## Zr6Ga2Al in P-62m
PBEsol results
enthalpy of formation: -0.4 eV per atom

## InAl3Sb3As in P1
r2SCAN results
enthalpy of formation: -0.3 eV per atom

## LaZn5Ga2 in Immm, no. 71
MACE-MPA-0 (machine-learned potential) results
enthalpy of formation: -0.3 eV per atom

## Sc3In2Al2N7 in R-3m, no. 166
r2SCAN results
enthalpy of formation: -1.3 eV per atom

## ordered Zr0.625Ti0.375Se in Cm, no. 8
LDA results
remark: doubtful: it includes the strain energy of another functional's geometry
enthalpy of formation: -1.3 eV per atom

## Pd2B in Pnnm, no. 58
BEEF-vdW results
remark: doubtful: it includes the strain energy of another functional's geometry
enthalpy of formation: -0.2 eV per atom

## Ag3Hg2In3Te2Se6 in P1, no. 1
r2SCAN+D4 results
enthalpy of formation: -0.4 eV per atom

## Cd6MgMnS4Se4 in P2/m
PBEsol results
enthalpy of formation: -0.6 eV per atom